InGaSeTe (R3m) / DFT (PBEsol) (remark: doubtful: it includes the strain energy of another functional's geometry) / formation energy from the elements: -0.40 eV per atom
CdCl<sub>2</sub>, isolated sheet / DFT-LDA / electron affinity (EA): 4.06 eV
LaCu<sub>2</sub>Ge<sub>2</sub> (I4/mmm), (100) face, film 8.4 angstroms in thickness / DFT (PBE) / WF: 3.89 eV
Zn<sub>2</sub>InAl<sub>3</sub>O<sub>8</sub> (P1), neutral aluminum monovacancy (site 3 of 3), 28-atom cell, chemical potentials of the pure elements / DFT (PBEsol) / defect formation energy: 11.49 eV
ZrO2 (Pnma), (010) surface, 4.0 Å film / r2SCAN meta-GGA (remark: doubtful: it includes the strain energy of another functional's geometry) / surface energy per unit area: 0.61 J/m2 [observed: ZrO2 (monoclinic, P21/c): mean surface energy 2.9 J/m² (surface enthalpy, hydrated surface, averaged over facets, calorimetry on nanoparticles)]
ThPd<sub>4</sub>Al<sub>8</sub> (C2/m), neutral thorium-on-palladium antisite defect, simulation box of 26 atoms / DFT (PBEsol) / mean density of states in a window of roughly ±0.4 eV centred on E<sub>F</sub>: 0.390 states/eV per atom
SnSi4C2Ge3 (Cm) / DFT (PBEsol) / smallest interatomic separation: 1.887 Å
HfO<sub>2</sub> (Pbca), (001) face, film 10.1 angstroms in thickness / vdW-DF-cx / electron affinity (EA): 3.85 eV [observed: HfO2 (phase not stated): electron affinity 2.7 eV]
TiGa<sub>3</sub>O<sub>6</sub> (R3) / optB88-vdW (remark: doubtful: it includes the strain energy of another functional's geometry) / formation energy from the elements: -2.37 eV per atom
PdNiGeSi (Pmc2<sub>1</sub>), (010) face, film 12.1 angstroms in thickness / DFT (PBE) / surface energy per unit area: 1.41 J/m2
InAl<sub>2</sub>GaO<sub>6</sub> (Cm) / DFT (PBE) (remark: doubtful) / orientationally averaged effective hole mass (harmonic average): 3.599 m_0
NbCrGe (P-62m), (10-10) face, film 5.8 angstroms in thickness / DFT (PBEsol) (remark: doubtful) / WF: 4.42 eV
MgH<sub>4</sub>ZnO<sub>4</sub> (P2/m), isolated sheet, 1L / MACE-MPA-0+D3(BJ) (machine-learned potential) / formation energy from the elements: -1.59 eV per atom
WMo<sub>3</sub>SeTe<sub>7</sub> (P3m1), antimony-on-tellurium substitution (site 4 of 7), x_Sb = 14.3% / DFT-LDA (remark: doubtful) / cell spin magnetic moment: 0.000 μB / maximum spin magnetic moment on a single atom: 0.000 μB
Si<sub>2</sub>CGe (P3m1), boron-on-carbon substitution (site 2 of 2), x_B = 12.5% / DFT-LDA (remark: doubtful) / mean density of states in a window of roughly ±0.4 eV centred on E<sub>F</sub>: 0.125 states/eV per atom
In<sub>2</sub>AlPAs<sub>2</sub> (Imm2), (010) face, film 18.7 angstroms in thickness / DFT (PBEsol) / surface energy per unit area: 0.57 J/m2
GaP, (110) face, film 9.7 angstroms in thickness / DFT (PBE) / theoretical VBM–CBM gap: 1.04 eV [observed: bulk GaP (F-43m): band gap 2.27 eV]
B20 CrSi, (001) face, film 11.4 angstroms in thickness / DFT (PBEsol) (remark: doubtful) / surface energy per unit area: 2.53 J/m2
Hf<sub>2</sub>CN (R-3m), (11-20) face, film 8.1 angstroms in thickness / PET-OMAD-S (machine-learned potential) / surface energy per unit area: 3.28 J/m2
vacancy-ordered double perovskite rubidium hexachloroplatinate(IV) / r2SCAN+rVV10 / theoretical largest gap near E<sub>F</sub>: 2.130 eV / theoretical energy of the lowest unoccupied state relative to the highest occupied state: 2.130 eV
HAlO<sub>2</sub> (Cmc2<sub>1</sub>), neutral hydrogen monovacancy, biaxially strained by +0.8% in the (010) plane, cell of 32 atoms / PBE+D3 / cell spin magnetic moment: 1 μB / maximum spin magnetic moment on a single atom: 0.632 μB
GaAlO3 (Cm), neutral O vacancy (next to 3 Al), 30-atom cell, from the pure elements / r2SCAN meta-GGA / defect formation energy: 7.08 eV
Ta<sub>3</sub>Nb<sub>2</sub>CrN<sub>6</sub> (P3) / r2SCAN meta-GGA (remark: doubtful: it includes the strain energy of another functional's geometry) / formation energy from the elements: -1.15 eV per atom
ordered Sn<sub>0.5</sub>Si<sub>0.5</sub> (Pmma), (100) face, 6.4 Å thick hydrogen-passivated film / DFT (PBE) / electron affinity (EA): 3.85 eV
Al<sub>2</sub>AsBi (R3m), (11-20) face, film 8.6 angstroms in thickness / DFT (PBE) / mean nearest-neighbour distance: 2.550 Å / slab thickness d between the centres of the outermost atoms: 7.603 Å / smallest interatomic separation: 2.469 Å
CaSn<sub>2</sub>CuO<sub>4</sub> (P4mm) / r2SCAN+D3(BJ) / volume per atom: 14.5 Å3/atom
Co<sub>6</sub>MoSi<sub>6</sub> (P6/mmm) / PET-OMat-S (machine-learned potential) / lowest optical phonon frequency at Γ (imaginary shown as negative): -73.78 cm⁻¹
ordered In<sub>0.5</sub>Al<sub>0.5</sub>N (P3m1) / r2SCAN meta-GGA / volume per atom: 12.9 Å3/atom
Rb<sub>2</sub>PdTe<sub>2</sub> (Immm), (100) face, film 4.0 angstroms in thickness / DFT-LDA / WF: 3.72 eV
BaCo2As2O8 (R-3) / DFT (PBE) / net magnetization: 0.46 μ_B/atom
MgB<sub>2</sub>TiO<sub>6</sub> (R-3), neutral boron monovacancy, simulation box of 40 atoms / DFT (PBEsol) / cell spin magnetic moment: 3 μB / maximum spin magnetic moment on a single atom: 0.490 μB
InAlSb2 (P-4m2), Sn substituting for Sb, under -2.25% of biaxial strain in the (001) plane, 6.25% Sn / RPBE / theoretical energy of the lowest unoccupied state relative to the highest occupied state: 0.000 eV